[PBE] CoPd₂Ni intermetallic in P4/mmm, tetragonal, point defect Cu_Co, 12.5% Cu: density of states within about 0.4 eV of the Fermi energy = 1.363 states/eV per atom, spin polarization around the Fermi energy = -70.93 %, total spin moment per cell = 25.55 μB, maximum site-projected spin moment = 2.101 μB
[LDA] Na₂H (sodium hydride) in P-3m1, trigonal, neutral point defect Hᵢ, 27-atom cell: density of states within about 0.4 eV of the Fermi energy = 0.185 states/eV per atom